DFT results

Q: What does harmonic transition-state theory on rev-vdW-DF2 give for the reaction Ni(CH2CHCH2)(Cp)* + H* → Ni(Cp)* + CH3CHCH2* on Ni-terminated δ-Ni2Si(100) (axes b < a < c) (remark: this method missed its lab check on barriers; an adsorbate's ring lies on the surface, and has nearly left its metal; only an estimate, as no saddle converged)?
A: The log10 of the forward rate constant in s⁻¹ at 200 °C, per site at unit coverages is 5.0, the log10 of the forward rate constant in s⁻¹ at 300 °C, per site at unit coverages is 6.5 and the log10 of the forward rate constant in s⁻¹ at 400 °C, per site at unit coverages is 7.5.

Q: What does harmonic transition-state theory on RPBE//rev-vdW-DF2 give for the reaction Hf(CH3O)(MeCp)2(NH)* → Hf(CH3OH)(MeCp)2N* on Hf/N-terminated HfN(100)?
A: The decadic logarithm of the forward rate coefficient in s⁻¹ at 200 °C is -5.5, the decadic logarithm of the forward rate coefficient in s⁻¹ at 300 °C is -2.3, the decadic logarithm of the forward rate coefficient in s⁻¹ at 400 °C is 0.0 and the log10(k_rev/s⁻¹) at 300 °C is 12.6.